{"compound": "SeS", "space_group": "P212121", "system": "Sb substituting for S (site 2 of 2), 1 in 16", "method": "MACE-MPA-0+D3(BJ) (machine-learned potential)", "remark": "doubtful: it relaxed to a cell whose proportions differ from the given one's by over 8%", "ΔE_sub [eV]": 0.19}
{"compound": "MgPt6Al", "space_group": "P4/mmm", "system": "neutral Pt-on-Al antisite, periodic cell with 32 atoms", "method": "rev-vdW-DF2", "D(E) averaged from about 0.4 eV below to about 0.4 eV above E_F [states/eV per atom]": 0.807}
{"compound": "PdTeO3", "space_group": "P21/m", "method": "DFT (PBEsol)", "electron effective mass m* [mₑ]": 0.70}
{"compound": "Pt6Ge3Si", "space_group": "Amm2", "method": "HSE06 hybrid DFT", "D(E) averaged from about 0.2 eV below to about 0.2 eV above E_F [states/eV per atom]": 0.323}
{"compound": "Mg2Zn3Se4Te", "space_group": "R3m", "system": "neutral Mg vacancy (next to 1 Se and 3 Te), periodic cell with 40 atoms", "method": "r2SCAN meta-GGA", "average outward displacement of the defect's nearest neighbors [Å]": -0.231, "max. displacement of host atoms [Å]": 0.269}
{"compound": "Ta2Ru(110) slab", "space_group": "P4/mmm", "system": "film thickness 4.5 Å", "method": "DFT (PBEsol)", "E_surf [J/m^2]": 2.64}
{"compound": "Cu2Al3", "space_group": "P-3m1", "system": "Hf atom occupying a Cu lattice site, 1/12 substitution", "method": "HSE12s", "D(E) averaged from about 0.4 eV below to about 0.4 eV above E_F [states/eV per atom]": 0.231}
{"compound": "monoclinic wolframite-type CuWO4", "space_group": "P2/c", "system": "(010) surface, 5.5 Å film", "method": "PBEsol+SOC", "remark": "not the ground state", "vacuum work function [eV]": 6.87}
{"compound": "RhPdZnGa(110) slab", "space_group": "F-43m", "system": "film thickness 17.0 Å", "method": "PET-MAD-S 1.6 (machine-learned potential)", "E_surf [J/m^2]": 1.43}
{"compound": "SrMgPd5P2", "space_group": "P4/mmm", "system": "neutral Mg interstitial, 36 atoms per supercell, pure elements as reference", "method": "HSE06 hybrid DFT", "remark": "doubtful: it includes the strain energy of another functional's geometry", "energy of formation [eV]": 2.37}
{"compound": "BaSrMgIn(110) slab", "space_group": "F-43m", "system": "film thickness 8.8 Å", "method": "HSE06 hybrid DFT", "vacuum work function [eV]": 2.86}
{"compound": "BaPd4B(001) slab", "space_group": "Pnma", "system": "film thickness 6.0 Å", "method": "r2SCAN+SOC", "D(E) averaged from about 0.2 eV below to about 0.2 eV above E_F [states/eV per atom]": 0.324}